Simulation summary

Task: estimate the r2SCAN result for an O atom (bonded to 2 Ga and 1 Zn; 3.49 Å from the defect) at an O vacancy (charge 0; the missing O was bonded to 3 In and 1 Ga; nearest metals In at 1.5 Å, In at 2.1 Å, In at 2.4 Å, Ga at 2.8 Å and In at 3.7 Å) in amorphous phase of InGaZnO4 (270 K/ps quench) (remark: such values missed their lab check; a learned potential made the glass).
Answer: nuclear quadrupole coupling constant C_Q of ¹⁷O 3.74 MHz and η (EFG) 0.73